First-principles data

We ran hybrid DFT (HSE06) on a nearest-neighbor W(Hf)–Sr(Hf) pair in monoclinic hafnium dioxide (space group P2₁/c) (charge -2, spin 1, about C1 symmetry, nucleus: W with 7 O at 1.95 to 2.24 Å, part of the defect and with the most spin) (remark: transition-metal guests' couplings missed their lab check; the orbital term is left out, and may be large; the isotropic part lacks core polarization; in a test radical the isotropic part was over 25% off the all-electron value) and found that its dipolar hyperfine constant T(¹⁸³W) (A∥ = A_iso + 2T) is 10.1 MHz.